Computed values

Calculations on AgBSe2 (space group I-42d, tetragonal) with PBEsol yield a volume per atom of 18.6 Å³ per atom.
Calculations on Sc2CH2 (space group P-3m1, trigonal) with HSE06 yield a DOS within ~0.2 eV of E_F of 0.081 states/eV per atom.
Calculations on Si3C (space group Pmn2_1, orthorhombic) (-1% biaxial strain parallel to (100)) with Tersoff (force field) yield an energy relative to the unstrained structure of 3.024 meV atom⁻¹ and an avg. in-plane stress (+ = tension) of -3.428 GPa.
With PBEsol, we obtain for ordered Cs0.5Rb0.5CaSb (space group P4mm, tetragonal) (remark: doubtful) an average electron effective mass of 0.59 mₑ.
Calculations on Zn2AlNO2 (space group Cmc2_1, orthorhombic) with PET-OMat-S (machine-learned potential) yield a minimum optical phonon frequency ω_min at the Γ point (imaginary modes negative) of 109.1 cm^-1, an average κ_L at room temperature of 19.82 W/m·K and an average κ_L at room temperature (isotopically pure) of 20.96 W/m·K.
Calculations on NaCdCl3 (space group Pm-3m, cubic) with GW (G0W0 from PBE) yield a calculated electronic band gap of 3.76 eV.
Calculations on B5P2As2Sb (space group Imm2, orthorhombic) with AM05 (remark: doubtful: it includes the strain energy of another functional's geometry) yield an E_form of -0.05 eV/atom.
Calculations on CaCuNiGa2 (space group I-4m2, tetragonal) with PBEsol yield an E_form of -0.36 eV/atom.